First-principles data

formula  system  method  remark  result
amorphous SiO2 with 4.1 OH per nm²  bis(ethylcyclopentadienyl)ruthenium adsorbed on a full inhibitor layer of phenol (bound by phenol + OH* → C6H5O* + H2O; 4.1 per nm²), less one molecule per cell,, 1.45 nm² cell, gas at 10 Pa  transition-state theory on HSE06-D3(BJ)//r²SCAN+rVV10  not checked against measurements; one patch of a glass that a learned potential made; the slab has a lower form; with estimated vibrations  log10 of the equilibrium fractional coverage by the intact molecule, ignoring reactions (250 °C) -6.2
clean Cu(111) surface  bis(diethylamino)silane adsorbed on a full inhibitor layer of aniline (bound by aniline → C6H6N* + ½ H2; 5.4 per nm²), less one molecule per cell,, 1.48 nm² supercell, gas pressure 10 Pa  transition-state theory on rev-vdW-DF2//r²SCAN+rVV10  not checked against measurements; with estimated vibrations  log10 of the equilibrium fractional coverage by the intact molecule, ignoring reactions (250 °C) -10.6
amorphous Si3N4 with 4.3 NH2 and 4.3 NH per nm²  tris(methylcyclopentadienyl)yttrium adsorbed, 1.16 nm² cell, gas at 10 Pa  transition-state theory on ωB97M-V//r²SCAN+rVV10  not checked against measurements; one patch of a glass that a learned potential made; the reference surface relaxed to a lower form; the slab has a lower form  log10 of the equilibrium fractional coverage by the intact molecule, ignoring reactions (250 °C) -0.7
bare C54-TiSi2(001)  H2O adsorbed on a full inhibitor layer of pyridine (bound by pyridine → C5H4N* + H*; 3.8 per nm²), 1.57 nm² cell, gas at 10 Pa  transition-state theory on rev-vdW-DF2//r²SCAN+rVV10  r2SCAN+rVV10 missed its lab check on layers' densities and losses; the slab has a lower form  log10 of the equilibrium fractional coverage by the intact molecule, ignoring reactions (250 °C) -8.7
clean W(110) surface  HfCl4 adsorbed on a full inhibitor layer of pinacolborane (bound by HBpin → BC6H12O2* + ½ H2; 2.7 per nm²), 1.48 nm² supercell, gas pressure 10 Pa  transition-state theory on rev-vdW-DF2//r²SCAN+rVV10  not checked against measurements; it binds more strongly between the inhibitors; rates may be too high at low temperature; with estimated vibrations  log10 of the equilibrium fractional coverage by the intact molecule, ignoring reactions (250 °C) -9.7
hydroxylated wz-ZnO(0001) slab with a bridging OH surface density of 5.6 nm⁻²  MoCl5 adsorbed on a full inhibitor layer of aniline (bound by aniline + OH* → C6H6N* + H2O; 4.9 per nm²), 1.44 nm² supercell, gas pressure 10 Pa  transition-state theory on rev-vdW-DF2//r²SCAN+rVV10  not checked against measurements; the adsorbed precursor is ionized, so this holds only at about one per cell; the polar slab has an unscreened field; with estimated vibrations  log10 of the equilibrium fractional coverage by the intact molecule, ignoring reactions (400 °C) -7.6
clean Ru(0001) surface  H2O adsorbed on a full inhibitor layer of chlorotrimethylsilane (bound by SiMe3Cl → SiC3H8Cl* + ½ H2; 2.5 per nm²), 1.57 nm² supercell, gas pressure 10 Pa  transition-state theory on r²SCAN+rVV10  this method missed its lab check on layers' densities and losses; includes a rearrangement of the surface; some of the layer's molecules broke further as it was packed  log10 of the equilibrium fractional coverage by the intact molecule, ignoring reactions (250 °C) -6.8
hydroxylated rutile SnO₂(110) surface, terminal OH density 4.7 nm⁻² and bridging OH density 4.7 nm⁻²  MoO2Cl2 adsorbed, 1.29 nm² supercell, gas pressure 10 Pa  transition-state theory on HSE06-D3(BJ)//r²SCAN+rVV10  not checked against measurements; sensitive to the slab's thickness  log10 of the equilibrium fractional coverage by the intact molecule, ignoring reactions (250 °C) -3.4
amorphous WO₃ with 4.1 × 10¹⁴ OH/cm² (model of W native oxide)  bis(ethylcyclopentadienyl)ruthenium adsorbed on a full inhibitor layer of 3-hexyne (bound by hexyne + H* → C6H11*; 2.7 per nm²), less one molecule per cell,, 1.46 nm² supercell, gas pressure 10 Pa  transition-state theory on rev-vdW-DF2//r²SCAN+rVV10  not checked against measurements; one patch of a glass that a learned potential made; with estimated vibrations  log10 of the equilibrium fractional coverage by the intact molecule, ignoring reactions (250 °C) -7.0
H/4H-SiC(0001) (one H on every first-layer Si)  (1-ethyl-1,4-cyclohexadiene)(ethylbenzene)ruthenium adsorbed, 0.98 nm² supercell, gas pressure 10 Pa  transition-state theory on r²SCAN+rVV10  not checked against measurements; crowded by its periodic images; on the hexagonally stacked one of this polytype's two terraces  log10 of the equilibrium fractional coverage by the intact molecule, ignoring reactions (250 °C) -7.7
amorphous HfO2 with 6.7 F per nm²  bis(ethylcyclopentadienyl)ruthenium adsorbed on a full inhibitor layer of aniline (bound by aniline → aniline*; 3.3 per nm²), 1.19 nm² cell, gas at 10 Pa  transition-state theory on optB88-vdW//r²SCAN+rVV10  not checked against measurements; one patch of a glass that a learned potential made; the slab has a lower form; with estimated vibrations  log10 of the equilibrium fractional coverage by the intact molecule, ignoring reactions (250 °C) -4.8
amorphous Al₂O₃ with 7.2 OH/nm²  Mo(CO)6 adsorbed on a full inhibitor layer of octylphosphonic acid (bound by OctPO3H2 → OctPO3H2*; 4.5 per nm²), less one molecule per cell,, 1.11 nm² supercell, gas pressure 10 Pa  transition-state theory on HSE06-D3(BJ)//r²SCAN+rVV10  not checked against measurements; one patch of a glass that a learned potential made; the reference layer relaxed to a lower form; the slab has a lower form; with estimated vibrations  log10 of the equilibrium fractional coverage by the intact molecule, ignoring reactions (250 °C) -7.4
bare TiN(100)  dicarbonyl(methylcyclopentadienyl)(nitrosyl)molybdenum adsorbed on a full inhibitor layer of aniline (bound by aniline → C6H6N* + ½ H2; 4.5 per nm²), 1.78 nm² cell, gas at 10 Pa  transition-state theory on rev-vdW-DF2//r²SCAN+rVV10  not checked against measurements; its electronic state is in doubt; with estimated vibrations  log10 of the equilibrium fractional coverage by the intact molecule, ignoring reactions (250 °C) -10.7
bare cubic TaN(100), distorted  tetrakis(dimethylamido)hafnium adsorbed on a full inhibitor layer of bis(dimethylamino)dimethylsilane (bound by SiMe2(NMe2)2 → SiC4H12N* + C2H6N*; 1.3 per nm²), 1.54 nm² cell, gas at 10 Pa  transition-state theory on optB88-vdW//r²SCAN+rVV10  not checked against measurements; its electronic state is in doubt; the ideal slab's distortion is peculiar to this cell; with estimated vibrations  log10 of the equilibrium fractional coverage by the intact molecule, ignoring reactions (250 °C) -6.1
clean Mo(110) surface  triisobutylaluminium adsorbed on a full inhibitor layer of butanethiol (bound by BuSH → C4H9S* + ½ H2; 5.9 per nm²), less one molecule per cell,, 1.54 nm² supercell, gas pressure 10 Pa  transition-state theory on r²SCAN+rVV10  not checked against measurements; with estimated vibrations  log10 of the equilibrium fractional coverage by the intact molecule, ignoring reactions (250 °C) -10.1
native oxide of Co metal (wurtzite CoO(0001) model, 5.7 bridging OH groups per nm²)  tricarbonyl(trimethylenemethane)ruthenium adsorbed on a full inhibitor layer of aniline (bound by aniline + OH* → C6H6N* + H2O; 3.6 per nm²), less one molecule per cell,, 1.40 nm² supercell, gas pressure 10 Pa  transition-state theory on rev-vdW-DF2//r²SCAN+rVV10  not checked against measurements; this method nearly closes the oxide's gap; with estimated vibrations  log10 of the equilibrium fractional coverage by the intact molecule, ignoring reactions (250 °C) -9.0
clean Rh(111) surface  MoO2Cl2 adsorbed, 0.99 nm² supercell, gas pressure 10 Pa  transition-state theory on r²SCAN+rVV10  r2SCAN+rVV10's magnetism here may be an artefact  log10 of the equilibrium fractional coverage by the intact molecule, ignoring reactions (250 °C) 0.0
AlN(0001), with NH2 on three in four of the top Al atoms and NH3 on the rest, carrying the product of N-H* + RuCp2 → N-Ru(C5H5)* + CpH  H2 adsorbed, 1.00 nm² cell, gas at 10 Pa  transition-state theory on HSE06-D3(BJ)//r²SCAN+rVV10  not checked against measurements; the polar slab has an unscreened field; the reference surface relaxed to a lower form  log10 of the equilibrium fractional coverage by the intact molecule, ignoring reactions (250 °C) -7.4
clean NiSi(010) (Pnma setting, b the shortest axis)  MoO2Cl2 adsorbed on a full inhibitor layer of aniline (bound by aniline → C6H6N* + H*; 2.7 per nm²), less one molecule per cell,, 1.13 nm² supercell, gas pressure 10 Pa  transition-state theory on optB88-vdW//r²SCAN+rVV10  not checked against measurements; the slab has a lower form; with estimated vibrations  log10 of the equilibrium fractional coverage by the intact molecule, ignoring reactions (400 °C) 0.0
amorphous InGaZnO₄ with 6.9 OH/nm²  bis(cyclopentadienyl)ruthenium adsorbed, 1.16 nm² supercell, gas pressure 10 Pa  transition-state theory on rev-vdW-DF2//r²SCAN+rVV10  not checked against measurements; one patch of a glass that a learned potential made; the slab has a lower form  log10 of the equilibrium fractional coverage by the intact molecule, ignoring reactions (250 °C) -5.3
bare Pt(111)  tricarbonyl(trimethylenemethane)ruthenium adsorbed on a full inhibitor layer of butylphosphonic acid (bound by BuPO3H2 → PC4H10O3* + ½ H2; 4.8 per nm²), less one molecule per cell,, 1.67 nm² cell, gas at 10 Pa  transition-state theory on r²SCAN+rVV10  not checked against measurements; the reference layer relaxed to a lower form; with estimated vibrations  log10 of the equilibrium fractional coverage by the intact molecule, ignoring reactions (250 °C) -7.1
bare Ta(110)  MoF6 adsorbed, 1.23 nm² cell, gas at 10 Pa  transition-state theory on r²SCAN+rVV10  the adsorbed molecule has a nearly broken bond  log10 of the equilibrium fractional coverage by the intact molecule, ignoring reactions (250 °C) 0.0
hydroxylated monoclinic ZrO2(-111), with 4.5 bridging OH per nm², carrying the product of Ru(acac)2(CO)2 → Ru(acac)(CO)2* + acac*  H2 adsorbed, 1.33 nm² cell, gas at 10 Pa  transition-state theory on ωB97M-V//r²SCAN+rVV10  not checked against measurements; the precursor's own reaction is doubtful  log10 of the equilibrium fractional coverage by the intact molecule, ignoring reactions (250 °C) -7.4
bare Co(0001)  tricarbonyl(trimethylenemethane)ruthenium adsorbed on a full inhibitor layer of trimethoxy(propyl)silane (bound by Si(nPr)(OMe)3 → SiC6H15O3* + ½ H2; 1.4 per nm²), 1.47 nm² cell, gas at 10 Pa  transition-state theory on rev-vdW-DF2//r²SCAN+rVV10  not checked against measurements; it binds more strongly between the inhibitors; with estimated vibrations  log10 of the equilibrium fractional coverage by the intact molecule, ignoring reactions (250 °C) -10.1
bare Si-Co-Si-terminated CoSi₂(111) surface  tetrakis(dimethylamido)hafnium adsorbed on a full inhibitor layer of aniline (bound by aniline → C6H6N* + H*; 3.6 per nm²), less one molecule per cell,, 1.10 nm² supercell, gas pressure 10 Pa  transition-state theory on rev-vdW-DF2//r²SCAN+rVV10  not checked against measurements; with estimated vibrations  log10 of the equilibrium fractional coverage by the intact molecule, ignoring reactions (250 °C) -8.2
clean NiAl(110)  tetrakis(dimethylamido)hafnium adsorbed on a full inhibitor layer of butanethiol (bound by BuSH → C4H9S* + ½ H2; 6.5 per nm²), 0.92 nm² supercell, gas pressure 10 Pa  transition-state theory on r²SCAN+rVV10  not checked against measurements; crowded by its periodic images; with estimated vibrations  log10 of the equilibrium fractional coverage by the intact molecule, ignoring reactions (250 °C) -10.2